crystal, space group, case, method, surface energy σ [J/m2]
Sr5Nb5O17, Pnnm, (010) surface, r2SCAN meta-GGA, 0.48
Re₂V₁₃, "P1̄, triclinic", (001) surface, r2SCAN meta-GGA, 2.91
AlGa₂N₃, "Imm2, orthorhombic", (010) surface, r2SCAN+rVV10, 2.26
HgCd2S3, Cc, (13-3) surface, r2SCAN+rVV10, 0.51
TiMoAl6, P4/mmm, (112) surface, r2SCAN meta-GGA, 1.60
ZnMgTeSe, "Pca2₁, orthorhombic", (120) surface, r2SCAN meta-GGA, 0.36
olivine-type Al₂MgS₄, -, (100) surface, r2SCAN+rVV10, 0.71
Zr3HgO, Pm-3m, (211) surface, r2SCAN+rVV10, 1.81
Pt₂ScSi, "Cmcm, orthorhombic", (112) surface, r2SCAN+rVV10, 1.95
Ni₂CaF₆, "P3̄1m, trigonal", (112̄0) surface, r2SCAN+U, 0.80
PbAl2O4, Ama2, (100) surface, r2SCAN meta-GGA, 1.06
Sb₂TeS₂, "C2/m, monoclinic", (101) surface, r2SCAN+rVV10, 0.23
PbSiTe₂, "Pm, monoclinic", (110) surface, r2SCAN+rVV10, 0.26
L12 NiFe₃, -, (221) surface, r2SCAN meta-GGA, 2.40
GaPd₃Sc₂, "P3̄m1, trigonal", (112̄0) surface, r2SCAN meta-GGA, 1.24
Ba3FeTa2O9, P-3m1, (0001) surface, r2SCAN meta-GGA, 0.90